r2SCAN+rVV10 gives the reaction Ta-N + H2 → Ta-H + H-N of one molecule with one Ta-N bond in amorphous Ta3N5 (at one 2.2 Å bond picked for a low transition state, with the attacked Ta bonded to 6 N, and the leaving N to 4 Ta at angles of 96°, 98° and 160° to the bond, with the molecule beside it, before it reacts) (remark: a learned potential made the glass) a net charge on the attacked Ta by Bader partitioning of 2.57 e, an atoms-in-molecules (AIM) net charge of the leaving nitrogen of -1.54 e, a Bader charge on the attacking H atom of the molecule of 0.11 e and a Bader charge of the transferred hydrogen of -0.16 e.